First-principles data

We ran HSE06 on r2SCAN geometries on one Cu atom incorporated in the a-SiC:H network with 42% H (averaged over cells with only the lowest-energy site of each counted) (remark: not checked against measurements; the glass is a bond-switching model) and found that its (+1/0) donor level above the valence band is 1.57 eV and its (0/-1) acceptor level above the valence band is 1.81 eV. We ran DD-RSH-CAM on La on Ti's site in rutile TiO2 (P42/mnm) (remark: less sure for a partly filled d or f shell; this method missed its lab check) and found that its (+1/-1) transition level above the valence band is 1.30 eV and its (+1/-1) transition level below the conduction band is 2.78 eV. We ran r2SCAN+rVV10 on Ag_Se in free-standing monolayer 2H-MoSe2 (remark: such values missed their lab check) and found that its (+1/0) donor level above the valence band is 0.47 eV, its (+1/0) donor level below the conduction band is 1.10 eV, its (+1/0) charge transition level relative to the vacuum level is -5.11 eV, its (0/-1) acceptor level above the valence band is 1.32 eV, its (0/-1) acceptor level below the conduction band is 0.25 eV and its (0/-1) charge transition level relative to the vacuum level is -4.26 eV. When a N interstitial (N_i) in rutile germanium dioxide is calculated with G0W0@r2SCAN + r2SCAN relaxation energies (remark: a lower state may be missing; the host's gap may be too narrow; not converged with the cell's size; not checked against measurements), the (+1/0) donor level above the valence band is 1.71 eV and the (0/-1) acceptor level above the valence band is 3.36 eV. When substitutional Zn on the Al site (Zn_Al) in monoclinic Al7BN8 (Cm) (ordered-alloy cell, site 4b, N coordination number 4, mean interatomic distance to these N atoms 1.90 Å) is calculated with r2SCAN with HSE06 band edges (remark: the host's gap may be too narrow; this method missed its lab check), the (+2/-1) transition level above the valence band is 1.19 eV and the (+2/-1) transition level below the conduction band is 3.90 eV. We ran r2SCAN+rVV10 on an adatom of H on the Se face on free-standing monolayer MoSSe (Janus 2H) (remark: the same atoms are lower as another defect; such values missed their lab check) and found that its (+1/0) donor level above the valence band is 0.65 eV, its (+1/0) donor level below the conduction band is 1.02 eV, its (+1/0) charge transition level relative to the vacuum level is -5.23 eV, its (0/-1) acceptor level above the valence band is 1.55 eV, its (0/-1) acceptor level below the conduction band is 0.12 eV and its (0/-1) charge transition level relative to the vacuum level is -4.33 eV. When P substitutional at the S site of freestanding single-layer 1T-SnS2 is calculated with r2SCAN+rVV10 + spin-orbit coupling (remark: one charge is never the lowest in HSE06 (negative U); such values missed their lab check), the (+1/0) donor level above the valence band is 0.81 eV, the (+1/0) donor level below the conduction band is 1.15 eV, the (+1/0) charge transition level relative to the vacuum level is -6.30 eV, the (0/-1) acceptor level above the valence band is 1.02 eV, the (0/-1) acceptor level below the conduction band is 0.94 eV and the (0/-1) charge transition level relative to the vacuum level is -6.09 eV. We ran rev-vdW-DF2 on a single aluminum atom adsorbed on a suspended GaS monolayer (remark: such values missed their lab check) and found that its (+2/+1) double donor level above the valence band is -0.93 eV, its (+2/+1) double donor level below the conduction band is 3.36 eV, its (+2/+1) charge transition level relative to the vacuum level is -7.38 eV, its (+1/0) donor level above the valence band is 1.87 eV, its (+1/0) donor level below the conduction band is 0.56 eV and its (+1/0) charge transition level relative to the vacuum level is -4.58 eV. As measured, GaAs (F-43m) has a defect level below the conduction band of 0.806 eV (for Mo, acceptor, substitutional, Ga site uncertain, luminescence). When substitutional Mo on the Ga site (Mo_Ga) in gallium arsenide is calculated with HSE06 (remark: spin-orbit coupling matters here, and is left out; less sure for a partly filled d or f shell), the (+1/0) donor level above the valence band is 0.86 eV, the (+1/0) donor level below the conduction band is 0.49 eV, the (0/-1) acceptor level above the valence band is 1.14 eV and the (0/-1) acceptor level below the conduction band is 0.22 eV. When substitutional In on the Cu site (In_Cu) in cuprite (cuprous oxide) is calculated with G0W0@r2SCAN + r2SCAN relaxation energies (remark: spin-orbit coupling matters here, and is left out; not converged with the cell's size; not checked against measurements), the (+1/0) donor level above the valence band is 0.36 eV. We ran r2SCAN+rVV10 on substitutional defect (SH)_Te in an unsupported 2H-MoTe2 monolayer (remark: such values missed their lab check) and found that its (-1/-2) double acceptor level above the valence band is 1.79 eV, its (-1/-2) double acceptor level below the conduction band is -0.62 eV and its (-1/-2) charge transition level relative to the vacuum level is -3.28 eV. When an Au interstitial (Au_i) in silicon (total magnetic moment 1 μB for q = 0 and 0 μB for q = -1, metastable configuration at q = -1) is calculated with HSE06 (remark: one charge is never the lowest (negative U)), the (0/-1) acceptor level above the valence band is 1.14 eV and the (0/-1) acceptor level below the conduction band is 0.00 eV. We ran DD-PBE0 on r2SCAN geometries on Cu_i in amorphous InGaZnO4 (averaged over cells with only the lowest-energy site of each counted) (remark: not checked against measurements; a learned potential made the glass) and found that its (+2/+1) double donor level above the valence band is 2.50 eV. When Sr on Ge's site in GeSi3 (P-4m2) (an ordered alloy) is calculated with DD-RSH-CAM (remark: a charge may not be stable; this method missed its lab check), the (-1/-2) double acceptor level above the valence band is 0.76 eV and the (-1/-2) double acceptor level below the conduction band is 0.13 eV. When Zn on Zr's site in HfZrO4 (P-1) (an ordered alloy) is calculated with HSE06 (remark: the host's gap may be too narrow), the (0/-2) transition level above the valence band is 1.38 eV and the (0/-2) transition level below the conduction band is 4.07 eV. We ran DD-RSH-CAM on substitutional C on the O site (C_O) in tetragonal perovskite lead titanate (at the 2c position, 2 × Ti at ⟨d⟩ = 1.97 Å) and found that its (+4/-2) transition level above the valence band is 2.16 eV and its (+4/-2) transition level below the conduction band is 1.72 eV.